First-principles data

When orthorhombic BaVN₂ [Cmce, No. 64] is calculated with DD-r2SCANH with spin-orbit coupling, the calculated band gap is 0.83 eV.
We ran r2SCAN+rVV10 on HgInPTe [R3m] (remark: without spin-orbit coupling) and found that its calculated band gap is 0.00 eV.
We ran DFT-HSE06 on hexagonal La₂O₂S [P3̄m1, No. 164] and found that its calculated band gap is 4.11 eV.
We ran DD-r2SCANH with spin-orbit coupling on Ba2MoO3F4 [Cc] and found that its calculated band gap is 6.33 eV.
We ran DD-r2SCANH with spin-orbit coupling on scheelite CaWO₄ and found that its calculated band gap is 7.17 eV.
When tetragonal K₂HgO₂ [I4/mmm, No. 139] is calculated with G0W0 with spin-orbit coupling, the calculated band gap is 4.23 eV.
When orthorhombic CaSc₂O₄ [Pnma, No. 62] is calculated with DD-RSH-CAM, the calculated band gap is 6.65 eV.
We ran G0W0 with spin-orbit coupling on monoclinic Ag₂CdSiTe₂Se₂ [C2, No. 5] and found that its calculated band gap is 1.31 eV.
We ran DFT-r2SCAN on monoclinic Pm₂Ni [C2/m, No. 12] (remark: 4f levels left out) and found that its calculated band gap is 0.00 eV.
We ran G0W0 with spin-orbit coupling on orthorhombic Hg₂ZnS₃ [Cmc2₁, No. 36] and found that its calculated band gap is 1.25 eV.
When monoclinic Cd(C₄H₄N₂)(SCN)₂ [C2/m, No. 12] is calculated with DD-RSH-CAM with spin-orbit coupling, the calculated band gap is 4.93 eV.
We ran DFT-HSE06 on monoclinic ordered CaSnAs₁.₅P₀.₅ [C2, No. 5] and found that its calculated band gap is 1.45 eV.